{"formula": "P_Ni at the (110) twin boundary of MnP-type NiSi", "case": "substituting for Ni 2.7 Å from the boundary plane, one solute atom per 0.68 nm²", "xc": "r²SCAN", "remark": "not checked against measurements", "energy change on moving the solute from a substitutional site in bulk NiSi to the segregation site [eV]": -0.35}
{"formula": "Si substituting for Ni at the coincidence interface of Pnma NiSi(010) with two sheets of graphene", "case": "substituting on the most compressed Ni site, one antisite atom per 1.13 nm², matched at 4:21 surface cells, rotated by 12.6°, graphene strained by 2.4% and 1%", "xc": "r²SCAN+rVV10", "remark": "not checked against measurements; an idealized interface, with no sites tried inside the graphene", "energy change on moving the solute from a substitutional site in bulk NiSi to the segregation site [eV]": -1.01}